| Formula | Symmetry | System | Functional | Remark | Energy of substitution [eV] |
|---|---|---|---|---|---|
| Ge3Si11C2 | P1 | P substituting for C (next to 4 Si), 1 in 4 | LDA | doubtful: it includes the strain energy of another functional's geometry | -1.52 |